Within HSE06, erbium on the aluminum site (Er_Al) in CuAu-ordered AlGaAs2 (an ordered alloy, with the pure elements as reservoirs) (remark: the guest's 4f shell is frozen; not checked against measurements) is found to have a defect formation enthalpy with the Fermi energy at midgap of -0.05 eV, an equilibrium charge state for a mid-gap Fermi level of 0.00 e and a defect formation energy at the valence band maximum (q = 0) of -0.05 eV.